Computed values

| formula | case | method | remark | D_0 [eV] |
|---|---|---|---|---|
| gas-phase dissociation GaMe2Cl → GaMe2 + Cl | - | CCSD(T)//ωB97X-D3(BJ) | not checked against measurements | 4.73 |
| gas-phase dissociation Sn(acac) → Sn + acac | acac: acetylacetonato | CCSD(T)//ωB97X-D3(BJ) | not checked against measurements; an atom's spin-orbit lowering may be too small | 3.55 |
| gas-phase dissociation Sb(OMe)2 → Sb(OMe) + OCH3 | - | CCSD(T)//ωB97X-D3(BJ) | not checked against measurements | 2.90 |
| gas-phase dissociation Si(OMe)4 → Si(OMe)3 + OCH3 | - | PBE0-D3(BJ)//ωB97X-D3(BJ) | not checked against measurements | 5.01 |